Simulation summary

Crystal & Space group & System & Method & Remark & Result \\
\hline
Mg6VFeO8 & P4/mmm & neutral O vacancy (next to 2 Fe and 4 Mg), 32-atom cell & DFT-HSE06 & - & net spin magnetic moment per cell 13.99 Bohr magnetons; largest atomic spin magnetic moment 3.658 Bohr magnetons \\
Mg$_{2}$Cd$_{4}$Zn$_{2}$PTe$_{7}$ & Cm & distant pair & DFT-HSE06 & - & calculated widest band gap in the vicinity of the Fermi level 1.831 eV; calculated HOMO-LUMO energy gap ΔE$_{HL}$ 0.000 eV \\
(110) Sr$_{2}$MgAu surface & P4/mmm & 16.1 Å slab & DFT-r2SCAN & - & γ$_{surf}$ 0.5 J/m^2 \\
MgBeZn$_{2}$O$_{4}$ & I$\bar{4}$2m & - & BEEF-vdW & - & conduction-band effective mass 0.32 m0 \\
Y$_{3}$PdAg$_{2}$ & P4/mmm & - & DFT (LDA) & - & D(E) averaged from about 0.4 eV below to about 0.4 eV above E$_{F}$ 0.789 states/eV per atom \\
SnGe7Si4 & Pm & As substituting for Si (next to 3 Ge and 1 Si), 12.5% As & SOGGA11 & - & calculated HOMO-LUMO energy gap ΔE$_{HL}$ 0.000 eV \\
CdHg3Te4 & I-42m & neutral Cd vacancy, 32-atom cell, from the pure elements & DFT-r2SCAN & doubtful & defect formation energy 2.2 eV \\
ZrTa$_{3}$C$_{4}$ & I4/mmm & neutral missing tantalum atom (VTa) (site 2 of 2), 32-atom simulation cell & DFT-r2SCAN & - & D(E) averaged from about 0.4 eV below to about 0.4 eV above E$_{F}$ 0.229 states/eV per atom \\
Sr$_{2}$NiSi$_{3}$ & Pmm2 & cobalt-on-nickel substitution (CoNi), substituted fraction x = 1/4 & r2SCAN+rVV10 & - & substitutional energy 0.9 eV \\
UFe6Ge6 & P6/mmm & - & HSE12s & - & D(E) averaged from about 0.4 eV below to about 0.4 eV above E$_{F}$ 0.287 states/eV per atom; spin polarisation in the vicinity of the Fermi level -13.42 %; largest atomic spin magnetic moment 3.322 Bohr magnetons \\
Fe$_{3}$Te$_{4}$ & R$\bar{3}$ & chlorine-on-tellurium substitution (ClTe) (3-fold site), substituted fraction x = 1/16 & GAM & doubtful: it includes the strain energy of another functional's geometry & substitutional energy -0.8 eV \\
(001) Sr$_{2}$Ga$_{3}$ surface & Cmcm & 10.8 Å slab & DFT-HSE06 & - & calculated energy gap 0.0 eV \\
PdNi$_{4}$ & - & (100)-oriented film, roughly 7 Å in thickness, a {211} face of the cubic parent, outermost nickel substituted with iron & PBEsol+DMFT & - & largest local d moment surviving at long times in the paramagnet 2.848 Bohr magnetons; largest instantaneous d-shell magnetic moment 2.967 Bohr magnetons \\
(11$\bar{2}$0) In$_{3}$Al$_{2}$N$_{4}$As surface & R3m & 3.5 Å slab & SCAN+rVV10 & - & electron affinity χ 3.9 eV \\
ZrTa$_{2}$ & Fd$\bar{3}$m & - & HSE03 & - & D(E) averaged from about 0.4 eV below to about 0.4 eV above E$_{F}$ 1.790 states/eV per atom \\
(010) Sc$_{6}$Sb$_{5}$Se surface & C2/m & 12.2 Å slab & DFT-HSE06 & - & D(E) averaged from about 0.2 eV below to about 0.2 eV above E$_{F}$ 0.284 states/eV per atom \\
(0001) C40 tantalum digermanide surface & P6$_{4}$22 & 11.2 Å slab & PET-OMat-S (machine-learned potential) & - & γ$_{surf}$ 1.5 J/m^2 \\
TiCu2 & P6/mmm & (10-10) surface, 10.9 Å film & DFT-PBEsol & - & work function φ 4.8 eV \\
Co$_{2}$NiAl$_{3}$ & P4/mmm & - & DFT-PBEsol & - & D(E) averaged from about 0.2 eV below to about 0.2 eV above E$_{F}$ 0.580 states/eV per atom \\
L10 NiCu & - & palladium-on-nickel substitution (PdNi), substituted fraction x = 1/16 & DFT-PBEsol & - & substitutional energy -0.1 eV \\
Mn$_{6}$Fe$_{6}$Co$_{2}$Ni & Cm & - & MACE-MPA-0 (machine-learned potential) & - & VRH shear modulus G 77.13 GPa; isotropic Young's modulus in the Voigt–Reuss–Hill (VRH) scheme 193.4 GPa; highest phonon frequency at q = 0 for the cell used in the calculation 234.3 cm^-1; mixing enthalpy with respect to R3m Mn$_{2}$Fe$_{2}$Ni and R3m Mn$_{2}$Fe$_{2}$Co 3.156 meV per atom; Poisson's ratio (Voigt–Reuss–Hill average) 0.254; aggregate compressional wave velocity V$_{P}$ 5.215 km s⁻¹ \\
tetragonal Cu$_{3}$AsS$_{4}$ & - & molybdenum-on-arsenic substitution (MoAs), substituted fraction x = 1/4 & SevenNet-0 (machine-learned potential) & - & substitutional energy -1.5 eV \\
(100) RbZnInAs$_{2}$ surface & C2/m & 20.2 Å slab & DFT-PBEsol & - & calculated energy gap 0.3 eV \\
Co$_{2}$NiPt$_{2}$ & Amm2 & - & EAM (force field) & - & VRH shear modulus G 59.45 GPa; isotropic Young's modulus in the Voigt–Reuss–Hill (VRH) scheme 162.9 GPa; highest phonon frequency at q = 0 for the cell used in the calculation 263.2 cm^-1; mixing enthalpy with respect to I4/mmm Co$_{2}$Pt$_{3}$ and I4/mmm Co$_{2}$Ni$_{3}$ -42.92 meV per atom; Poisson's ratio (Voigt–Reuss–Hill average) 0.370; aggregate compressional wave velocity V$_{P}$ 4.364 km s⁻¹ \\